Simulation summary

[DFT (r2SCAN)] Ge1 Si1 [No. 38], (010) facet, 9.9 Å film, hydrogen-capped: electron affinity χ = 3.39 eV
[DFT (PBEsol)] LuInAsCl, sheet (remark: doubtful): electron affinity χ = 3.31 eV
[r²SCAN+D3(BJ)] beta-Ga₂Se₃ [No. 9], (010) facet, 12.0 Å film: electron affinity χ = 4.08 eV
[DFT (PBEsol)] Al1 Ga1 P2 [No. 156], (112̄0) facet, 7.7 Å film: electron affinity χ = 3.99 eV
[DFT (PBEsol)] alpha-PbF₂, (001) facet, 11.5 Å film: electron affinity χ = 2.14 eV
[PBE+D3] Bi1 Sb1 Se1 Te2 [No. 8], (010) facet, 8.5 Å film: electron affinity χ = 4.00 eV
[HSE06@PBE] Li2 Nb1 O6 Ta1 [No. 148], (112̄0) facet, 10.4 Å film (remark: doubtful: the cells may differ in a second way, such as a distortion that only some of them made, so their differences needn't come from the stated change): electron affinity χ = 2.88 eV
[DFT (PBEsol)] Ga1 In1 Te2 [No. 166], (112̄0) facet, 8.6 Å film: electron affinity χ = 4.91 eV
[DFT (r2SCAN)] K1 O3 Sb1 [No. 148], (101̄1) facet, 4.5 Å film: electron affinity χ = 2.75 eV
[DFT (PBE)] Pt1 S1 Se2 Sn1 Te1, neutral antisite Se on the Pt sublattice in a sheet, 36-atom cell (remark: doubtful): electron affinity χ = 4.31 eV
[DFT-LDA] CuPt-ordered InAlP₂ [No. 160], (112̄0) facet, 4.0 Å film: electron affinity χ = 3.80 eV
[PBE+D3(BJ)] Bi1 P1 [No. 160], (112̄0) facet, 10.2 Å film: electron affinity χ = 3.99 eV
[WC] Ge1 O4 Si1 [No. 65], (100) facet, 12.1 Å film: electron affinity χ = 5.29 eV
[HSEsol] Br1 Cr1 Li1 P1 [No. 156], (112̄0) facet, 7.0 Å film: electron affinity χ = 4.39 eV
[PBE+D3(BJ)] Bi2 S3 Sb2 Se1 Te2 [No. 6], atomically thin sheet, 1 layer (remark: doubtful): electron affinity χ = 4.65 eV
[PBE+D3(BJ)] Al2 S1 Se1 [No. 186], atomically thin sheet, 1 layer (remark: doubtful): electron affinity χ = 3.94 eV